At the r2SCAN+rVV10 level, the reaction Y-O + H2O → Y-OH + H-O of one molecule with one Y-O bond in amorphous Y2Si2O7 (at one 2.31 Å bond picked as typical, with the attacked Y bonded to 7 O, and the leaving O to 1 Si and 2 Y at angles of 87° and 127° to the bond, in the product) (remark: a learned potential made the glass; other bonds change too; the attacked bond doesn't fully break) shows a distance from the attacked Y to the leaving O of 2.52 Å, a distance from the attacked Y to the molecule's O of 2.32 Å, a distance from the molecule's O to the transferred H of 2.32 Å and a distance from the leaving O to the transferred H of 1.09 Å.